Computed values

orthorhombic GeS, atomically thin sheet, 4-layer; optB88-vdW (remark: doubtful); average electron effective mass 0.32 m0